DFT results

formula & space group & system & functional & remark & formation energy [eV per atom] \\
\hline
orthorhombic ordered CdSn0.5Ge0.5P2 & Ama2 & - & MACE-MPA-0 (machine-learned potential) & - & -0.05 \\
orthorhombic CaRhO3 & Cmcm & - & GGA-PBEsol & - & -1.83 \\
InBiS2 & R-3m & - & r²SCAN+D3(BJ) & doubtful: it includes the strain energy of another functional's geometry & -0.59 \\
hexagonal TaCo3 & P6_3/mmc & - & RPA@r²SCAN & - & -0.14 \\
Mg3Mn3Se2Te4 & P3m1 & - & MACE-MPA-0 (machine-learned potential) & - & -0.62 \\
hexagonal GdPdGe & P-62m & - & r²SCAN & - & -0.89 \\
monoclinic ordered Ta0.5Nb0.5C & C2/m & C2/m configuration & r²SCAN & - & -0.72 \\
tetragonal CdPb4S3Se2 & I4/mmm & - & HSE & - & -0.57 \\
orthorhombic In3PAs2 & Imm2 & - & SevenNet-l3i5 (machine-learned potential) & - & -0.24 \\
U2Nb & P6/mmm & - & PET-OMat-S (machine-learned potential) & - & 0.06 \\
tetragonal U2Cu4As5 & I4/mmm & - & PBEsol+D3(BJ) & - & -0.32 \\
tetragonal WCuNi6 & P4/mmm & - & AM05 & doubtful: it includes the strain energy of another functional's geometry & -0.09 \\
Sr2Pt6Si & C2/m & - & GGA-PBEsol & - & -0.71 \\
tetragonal Pt5CuZn4 & P4/mmm & - & MS0 & doubtful: it includes the strain energy of another functional's geometry & -0.48 \\
tetragonal FeAlPb & I4mm & - & r²SCAN & - & 0.35 \\
tetragonal Ba3ZnP2O & P4/mmm & - & MACE-MPA-0 (machine-learned potential) & - & -1.28 \\
tetragonal Ti4CoHg & P4/mmm & - & GGA-PBEsol & - & -0.24 \\
rhombohedral ordered Mg0.8Zn0.2Se0.2Te0.8 & R3m & - & GGA-PBEsol & - & -0.79 \\
trigonal GaSiO3 & P-31m & - & GGA-PBEsol & - & -2.39 \\
hexagonal LaMgGa & P6_3/mmc & - & OFR2 & doubtful: it includes the strain energy of another functional's geometry & -0.45 \\
CdZn5STe3Se2 & Pm & - & PET-OMat-S (machine-learned potential) & - & -0.56 \\
tetragonal Ta2Ru4CuNi & P4/mmm & - & TM & doubtful: it includes the strain energy of another functional's geometry & -0.20 \\
orthorhombic CoPdB2 & Pmc2_1 & - & mBEEF & doubtful: it includes the strain energy of another functional's geometry & -0.06 \\
orthorhombic Sn3Se2Te & Cmc2_1 & - & r²SCAN+rVV10 & - & -0.27 \\
rhombohedral ScHf2Fe9 & R-3m & - & GGA-PBEsol & - & -0.25 \\
monoclinic ordered Sn0.5Ge0.5Se & C2 & - & GGA-PBEsol & doubtful: it includes the strain energy of another functional's geometry & -0.36 \\
Sc2Ni8ZnAu & P-4m2 & - & GGA-PBEsol & - & -0.43 \\
orthorhombic Cu5Fe & Cmmm & - & HSE & - & 0.06 \\
PbCd3Se2S2 & P1 & P1 order with 68% unlike pairs & SevenNet-l3i5 (machine-learned potential) & - & -0.56 \\
trigonal HfPd2Te3Se3 & P3m1 & - & WC & doubtful: it includes the strain energy of another functional's geometry & -0.53 \\
tetragonal Ti3MoRu2 & P4/mmm & - & r²SCAN+rVV10 & - & -0.58 \\
La4Ru4AlGa & C2 & - & WC & doubtful: it includes the strain energy of another functional's geometry & -0.38 \\